Simulation summary

1. ordered AgAlS0.5Te0.5Se (space group C2, No. 5), biaxially strained by -0.5% in the (001) plane: GGA-PBEsol calculated minimum direct energy gap 1.176 eV
2. Tl2GeClBr3 (space group Immm, No. 71): AM05 calculated minimum direct energy gap 1.053 eV
3. γ-Mg2GeO4, +3% [001] uniaxial strain: GW (G₀W₀@HSE06) calculated minimum direct energy gap 6.546 eV; vs observed: Mg2GeO4 (spinel, Fd-3m): optical gap = 5.1 eV (film, spectroscopic ellipsometry)
4. ordered In0.2Al0.8P0.2As0.8 (space group R3m, No. 160), +1.5% [0001] uniaxial strain: PBEsol+D3(BJ) calculated minimum direct energy gap 1.018 eV
5. CaZn4S4Se (space group R3m, No. 160): DD-RSH-CAM calculated minimum direct energy gap 3.196 eV
6. NaInSiO4 (space group I-4, No. 82): r²SCAN calculated minimum direct energy gap 3.725 eV
7. ordered Mg0.4Hg0.2Zn0.4Se (space group R3m, No. 160), +3% [11-20] uniaxial strain: r2SCAN+SOC calculated minimum direct energy gap 0.901 eV
8. Cd2Zn4S3Te3 (space group P3m1, No. 156): HSE calculated minimum direct energy gap 0.803 eV
9. BSF (space group P2_1/m, No. 11): rVV10 calculated minimum direct energy gap 3.125 eV
10. beta-Si3N4, uniaxially strained by +2% along [0001], zero transverse strain: HSE calculated minimum direct energy gap 5.722 eV; vs observed: unstrained Si3N4 (c (cubic), Fd-3m): band gap = 4.8 eV
11. AlBN2 (space group Pc, No. 7), +1% [001] uniaxial strain: HSE calculated minimum direct energy gap 4.452 eV
12. ordered CuAlS1.5Te0.5 (space group C2, No. 5), biaxially strained by +2.25% in the (100) plane, cell otherwise fixed: LDA+SOC calculated minimum direct energy gap 0.996 eV
13. Sr2ZnO3 (space group Immm, No. 71): r2SCAN0 calculated minimum direct energy gap 3.450 eV
14. SrO (space group F-43m, No. 216), in the BaO lattice: HSE calculated minimum direct energy gap 3.785 eV; vs observed: unstrained SrO (phase not stated): smallest direct gap = 5.79 eV (2 K, at X)
15. CdPtSn2O6 (space group Cmmm, No. 65): HISS (remark: doubtful) calculated minimum direct energy gap 2.587 eV
16. In3PAsBi (space group Imm2, No. 44), in the In3PAsSb lattice: r2SCAN50 calculated minimum direct energy gap 1.840 eV
17. Bi2GaO4F (space group C2/m, No. 12): r²SCAN calculated minimum direct energy gap 2.751 eV
18. LiZrIrSn (space group F-43m): vdW-DF-C09 calculated minimum direct energy gap 1.948 eV
19. HfSTe (space group P6_3mc, No. 186): HSEsol (remark: doubtful) calculated minimum direct energy gap 1.080 eV
20. H4SnAs2F2 (space group C2/m, No. 12): r2SCAN+rVV10 calculated minimum direct energy gap 1.012 eV
21. RbPbI3 (space group I4/mcm, No. 140), in the CsPbI3 lattice: DD-r2SCANH calculated minimum direct energy gap 2.865 eV
22. Mg3BN3 (space group P6_3/m, No. 176): rev-vdW-DF2 calculated minimum direct energy gap 2.629 eV
23. Rb2SrSnS4 (space group I-42m, No. 121): HSEsol calculated minimum direct energy gap 3.358 eV
24. BaPb3O4 (space group I4mm): HSE calculated minimum direct energy gap 3.328 eV